formula; symmetry; method; remark; result
rhombohedral Hf₃Fe₈Sn; No. 160; r2SCAN meta-GGA; -; "average Hf Bader charge 1.36 e; average Fe Bader charge -0.48 e; average Sn Bader charge -0.22 e"
orthorhombic ScZrAl₂; No. 47; r2SCAN meta-GGA; -; "lightness in the CIE L*a*b* color space 77; a* coordinate in CIELAB color space 0.00; colour coordinate b* 3; CIELAB chroma C* 3"
orthorhombic ScPd₆Al₅; No. 65; r2SCAN meta-GGA; -; "real part of the relative permittivity at 633 nm -3.3; Im(ε) at 633 nm 11"
orthorhombic Sr₂IrO₃; No. 71; r2SCAN meta-GGA; -; "lightness in the CIE L*a*b* color space 71; a* coordinate in CIELAB color space -6; colour coordinate b* 24; CIELAB chroma C* 25"
YHfCu; I4/mmm; r2SCAN meta-GGA; -; "Bader volume averaged over Y sites 18.8 Å^3; Bader volume averaged over Hf sites 20.1 Å^3; Bader volume averaged over Cu sites 27.7 Å^3"
monoclinic Ca₄Cu₂Al₃; No. 12; r2SCAN meta-GGA; -; "volume-specific absorption cross-section σ_abs/V of a small sphere in H₂O (400–700 nm) 28 μm²/μm³; volume-specific absorption cross-section σ_abs/V of a small sphere in H₂O (700–1350 nm) 5.3 μm²/μm³"
trigonal YCrTaO₆; No. 163; r2SCAN+U; -; "n-type DOS effective mass 1.0 m_e; effective density of states for electrons at T = 300 K 2.6e+19 cm⁻³; energy separation to the next conduction band of the same spin 0.05 eV; ΔE from CBM to opposite-spin CBM 1.77 eV; hole effective mass mh* 9.2 m_e; density-of-states mass md* for holes 11 m_e"
rhombohedral RbTl₂CrBr₆; No. 148; r2SCAN+U+rVV10; -; "Curie temperature (Tc) 4.6 K; mean-field estimate of the ordering temperature 6.1 K; Weiss temperature θW 6.1 K; width of the magnon spectrum 1.9 meV; spin-wave stiffness 9.2 meV Å²; exchange stiffness 0.03 pJ/m"
triclinic Ba₃Ge₂B₆O₁₆; No. 2; r2SCAN meta-GGA; -; E(VB) − E(VB−1) 0.00 eV
orthorhombic ScIn₅; No. 65; r2SCAN meta-GGA; -; V/N 23.9 A^3/atom
tetragonal GdCu₂Sn₂; No. 129; r2SCAN meta-GGA; -; "electron occupation of the 5d subshell per gadolinium atom 2.2; occupied Gd 5d band centre relative to EF -2.37 eV; electron occupation of the 4f subshell per gadolinium atom 7.1; occupied Gd 4f band centre relative to EF -5.99 eV; electron occupation of the 3d subshell per copper atom 9.7; occupied Cu 3d band centre relative to EF -3.48 eV"
orthorhombic Ba₂MnAlS₅; No. 36; r2SCAN+rVV10; -; centre of gravity of the occupied S 3p states with respect to the top of the valence band -2.59 eV
BaSrPd4Si2; P-6m2; r2SCAN meta-GGA; metallic, and in good metals electrons carry most of the heat; "B/G 3.22; compressional wave velocity 3.96 km/s; speed of sound (transverse waves) 1.86 km/s; vm 2.09 km/s; characteristic Debye temperature Θ 222 K; lower limit of lattice thermal conductivity 0.55 W/(m K)"
tetragonal MnPtZn₂; No. 139; r2SCAN meta-GGA; -; "ωp 4.68 eV; vF,rms 7.04 ×10⁵ m/s; electrical resistivity times electron MFP 16.6 ×10⁻¹⁶ Ω m²; minimum plasma frequency 4.59 eV; ħω_p (max) 4.88 eV; figure of merit ρλ along the optimal transport axis 15.1 ×10⁻¹⁶ Ω m²"
SrMgZn17; R3m; r2SCAN meta-GGA; -; V/N 15.8 A^3/atom
FeGa(BO3)2; R-3; r2SCAN+U; -; "energy above the convex hull 5 meV/atom; D_calc 4.59 g/cc"
tetragonal Sc₂CoAu; No. 123; r2SCAN + spin-orbit coupling; -; "local orbital moment on Sc for spin quantisation along the c axis -0.003 Bohr magnetons; local orbital moment on Co for spin quantisation along the c axis 0.049 Bohr magnetons; m_orb(Sc) for M ∥ a -0.001 Bohr magnetons; m_orb(Co) for M ∥ a 0.060 Bohr magnetons"
tetragonal SrMgPd₂Ga; No. 119; r2SCAN meta-GGA; -; N(EF) 0.43 per eV per atom
orthorhombic Cs₂PoSe; No. 62; r2SCAN+rVV10; -; "energy above the convex hull 0.0 meV/atom; cohesive energy 2.79 eV/atom; D_calc 5.29 g/cc; formation enthalpy with spin-orbit coupling -1.092 eV/atom"
NaMnFe2(PO4)3; C2/c; HSE06 hybrid DFT; -; theoretical smallest direct gap 2.61 eV
trigonal scandium sesquitelluride (Sc₂Te₃); No. 163; r2SCAN+rVV10; -; "conduction-band effective mass parallel to the ab plane 0.86 m_e; electron m* (∥ c) 3.1 m_e"
hexagonal Nb₄InC₃; No. 194; r2SCAN meta-GGA; -; "ωp 3.01 eV; vF,rms 4.13 ×10⁵ m/s; electrical resistivity times electron MFP 24.2 ×10⁻¹⁶ Ω m²; minimum plasma frequency 1.87 eV; ħω_p (max) 3.44 eV; figure of merit ρλ along the optimal transport axis 19.0 ×10⁻¹⁶ Ω m²"
tetragonal Sc₃Ni₂In; No. 123; r2SCAN meta-GGA; -; B0 96 GPa
tetragonal Y₄ScZn₅; No. 123; r2SCAN meta-GGA; -; "interband contribution to ε2 at 0.5 eV 17; interband contribution to ε2 at 0.75 eV 8.4; interband contribution to ε2 at 1 eV 12; interband contribution to ε2 at 1.25 eV 16; interband contribution to ε2 at 1.5 eV 21; interband contribution to ε2 at 2 eV 17"